zincblende GaN by SCAN => computed band gap 2.26 eV [measured: band gap 3.3 eV (zincblende, 0 K)]
ScPdNiGa (space group P63mc) by PBEsol => average volume per atom 15.3 A^3/atom
NaBaHgBi (space group F-43m), +1% biaxial strain in the (111) plane by r2SCAN => average volume per atom 34.0 A^3/atom
La2NiHfO6 (space group R-3) by CHGNet 0.3.0 (machine-learned potential) (remark: not the ground state) => lowest optical phonon frequency at Γ (imaginary shown as negative) -43.27 1/cm
Cs2Au2HfSe4 (space group C222) by PBEsol => formation energy -0.93 eV/atom
NiAs-type NbS by LDA => near-Fermi-level density of states (DOS, window half-width ≈ 0.2 eV) 0.640 states/eV per atom, ⟨vF⟩ 5.287 10⁵ m/s
B19 WIr, +2.4% uniaxial strain along [001], other dimensions held by HSE06 => near-Fermi-level density of states (DOS, window half-width ≈ 0.2 eV) 0.518 states/eV per atom, strain energy Es 16.91 meV/atom, uniaxial stress (tension positive) 14.68 GPa
LaTi7O12 (space group Im-3), on the lattice of LaMn7O12 by r2SCAN => near-Fermi-level density of states (DOS, window half-width ≈ 0.4 eV) 0.498 states/eV per atom, electron spin polarization in an energy window around EF 74.09 %, maximum atom-resolved spin moment 1.207 μ_B